DFT results

Within BEEF-vdW, N(O) (site 4 of 5) in triclinic LiHFeAsO5 (No. 2) (1/20 substitution) (remark: not the ground state; doubtful: the moment doesn't fit the electron count, so bands are partly filled on this k-mesh) is found to have a net spin magnetic moment per cell of 17.79 μ_B and a highest spin magnetic moment among all atomic sites of 4.063 μ_B.